DFT results

Within DFT-PBEsol, In2B5Sb7 (R3m) is found to have a theoretical density of 6.281 g/cm³, an avg. NN distance r<sub>NN</sub> of 2.405 Å, an a-axis lattice constant of 3.664 Å, a c-axis length of 77.48 Å and a mean distance between the boron site and the 4 closest atoms of 2.252 Å.